| Formula | Space group | System | Theory | Remark | Result | experiment |
|---|---|---|---|---|---|---|
| full-Heusler NbFe2Al | Fm-3m | - | LC-ωPBE | - | calculated band-gap energy 5.7 eV | - |
| Ba3MgO | Pm-3m | biaxially strained by +1% in the (001) plane | r²SCAN | - | V/N 35 Å³ per atom | - |
| InGaAsSb | P4mm | under biaxial strain of +1.5% in the (001) plane, other dimensions fixed | HISS+SOC | - | calculated band-gap energy 0.0 eV | - |
| SrLaAu2P2 | P-3m1 | - | r²SCAN | - | basal-plane ρe-ph at room temperature 68.92 micro-ohm cm; phonon contribution to the c-axis resistivity at room temperature 428.9 micro-ohm cm; electron-phonon coupling constant λ 0.474; electron MFP at room temperature 3.684 nm | - |
| Ag2GaBS4 | I-4 | - | HSE06 | - | electron effective mass m* 0.22 m_0 | - |
| AgZnVO4 | I-4 | - | r2SCAN+rVV10 | - | electron effective mass m* 1.48 m_0 | - |
| FeIrCu2 | P4mm | - | LDA | not the ground state | calculated band-gap energy 0.0 eV | - |
| cubic cadmium telluride | - | [110] axis strained uniaxially by -0.8% | PBEsol+D3 | - | calculated lowest direct band-gap energy E_dir 0.791 eV | unstrained CdTe (F-43m): band gap 1.5 eV (bulk) |
| LaAgCdP2 | P3m1 | - | PBEsol | - | bulk modulus 83 GPa | - |
| Cs2ZnSnTe4 | I-42m | - | r²SCAN | - | electron effective mass m* 0.44 m_0 | - |
| Ba2ZrNbO6 | Fm-3m | - | PBEsol+DMFT | - | calculated band-gap energy 0.0 eV | - |
| Zn4SSeTe2 | Amm2 | - | LDA | - | electron effective mass m* 0.11 m_0 | - |